DFT results

Formula & Case & Functional & Remark & Result \\
\hline
amorphous La2Si2O7 & reaction La-O + H2O → La-OH + H-O of one molecule with one La-O bond, at one 2.36 Å bond picked for a low product, with the attacked La bonded to 7 O, and the leaving O to 3 La at angles of 109° and 110° to the bond, in the product & r2SCAN+rVV10 & a learned potential made the glass; other bonds change too; the molecule falls apart with no barrier; the attacked bond doesn't fully break & r(La_attacked–O_leaving) 2.60 Å; La–O distance (attacked atom to the molecule's O) 2.45 Å; distance of the transferred hydrogen atom from the molecule's oxygen atom 2.83 Å; distance between the leaving-group oxygen and the transferring hydrogen 0.98 Å \\
amorphous LaAlO3 & reaction La-O + NH3 → La-NH2 + H-O of one molecule with one La-O bond, at one 2.37 Å bond picked for a low product, with the attacked La bonded to 6 O, and the leaving O to 4 La at angles of 96°, 115° and 138° to the bond, with the molecule beside it, before it reacts & r2SCAN+rVV10 & a learned potential made the glass; other bonds change too & r(La_attacked–O_leaving) 2.34 Å; La–N distance (attacked atom to the molecule's N) 3.42 Å; distance of the transferred hydrogen atom from the molecule's nitrogen atom 1.03 Å; distance between the leaving-group oxygen and the transferring hydrogen 3.94 Å \\